Computed values

Compound, Case, Theory, "Highest occupied level of the slab (before the step, relative to vacuum) [eV]", "Lowest unoccupied level of the slab (before the step, relative to vacuum) [eV]", "Highest occupied level of the slab (after the step, with any gaseous product gone, relative to vacuum) [eV]", "Lowest unoccupied level of the slab (after the step, with any gaseous product gone, relative to vacuum) [eV]"
α-quartz SiO2(0001) with 9.7 geminal silanols per nm², "etch step (*O)SiF3 + ClF3(g) → *OClF2 + SiF4(g) (ClF3 breaking the last Si-O back bond; once the site has reacted with 1 HF), 1.44 nm² cell", r²SCAN+rVV10, -8.18, -1.93, -8.27, -5.14